Calculated properties

According to PET-OMat-S (machine-learned potential), CoCu2Sn in Pmmn has an arithmetic mean of the Voigt and Reuss shear moduli of 36.04 GPa, a Young's modulus E in the Hill approximation of 98.98 GPa, a polycrystalline Poisson's ratio ν (Hill average) of 0.373, a polycrystalline longitudinal sound velocity of 4.399 km s⁻¹, a vt (polycrystal) of 1.979 km s⁻¹ and a Debye temperature derived from elastic moduli of 277.4 K.